Simulation summary

r2SCAN+SOC run on tetragonal Ta3TiMo2Pt2 (I4mm) (remark: doubtful: it includes the strain energy of another functional's geometry) finished: energy of mixing ΔE_mix (reference states: Ti2MoPt and Ta2MoPt, both in space group P4/mmm) = -14.64 meV/atom